First-principles data

PaAsO (P4/nmm) / r²SCAN / calculated electronic band gap 0.00 eV
Rb$_2$CaHf$_{11}$N$_{16}$ (P$\bar{3}$m1) / r²SCAN / calculated electronic band gap 2.01 eV
Ca2CuAsF2 (P63/mmc) / r²SCAN / calculated electronic band gap 0.59 eV
ThPt$_3$Ge (P4mm) / r²SCAN / calculated electronic band gap 0.00 eV